formula	case	functional	remark	spin density integrated over the atom's Voronoi cell [electrons]
Si	Mg on a lattice site, charge +1, spin 3/2, about Td symmetry, nucleus: Si with 4 Si at 2.35 to 2.36 Å, 7.73 Å from the atom with the most spin, mean of 12 alike	PBEsol on HSE06 geometries	a mean over unlike nuclei or directions	0.017